Simulation summary

Task: estimate the r2SCAN meta-GGA result for TlHf21GeC14Sb13 (R3).
Answer: magnetic moment per atom 0.00 μB/atom